Simulation summary

We ran DFT (PBEsol) on ZrRuBi in P6̄2m and found that its formation energy from the elements is -0.14 eV per atom.